Calculations on Ti<sub>2</sub>VNi<sub>3</sub> (space group R-3m, no. 166) with r²SCAN yield a density of states N(E) averaged over approximately E<sub>F</sub> ± 0.2 eV of 1.268 states/eV per atom.

Calculations on hcp Al (+1.6% uniaxial strain along [0001]) with HSE12s yield a density of states N(E) averaged over approximately E<sub>F</sub> ± 0.2 eV of 0.365 states/eV per atom and an average v<sub>F</sub> of 16.63 10⁵ m/s.

With PBEsol, we obtain for Mg3La3CoPd2 (space group P-62m) a density of states N(E) averaged over approximately E<sub>F</sub> ± 0.2 eV of 0.773 states/eV per atom.

With r²SCAN, we obtain for HfPdNiAl (space group F-43m, no. 216) (on the lattice of HfPdAuAl) a density of states N(E) averaged over approximately E<sub>F</sub> ± 0.2 eV of 0.659 states/eV per atom, an average v<sub>F</sub> of 4.359 10⁵ m/s and a largest local magnetic moment (spin contribution) of 0.000 Bohr magnetons.